{"compound": "V5Cu", "space_group": "Cmmm, #65", "method": "r2SCAN meta-GGA", "lowest zone-centre optic mode frequency (negative when imaginary) [cm⁻¹]": 141.8}
{"compound": "Nb9Fe2Ru", "space_group": "C2/m, #12", "system": "(001) in-plane biaxial strain of +2%", "method": "r2SCAN meta-GGA", "lowest zone-centre optic mode frequency (negative when imaginary) [cm⁻¹]": 101.1}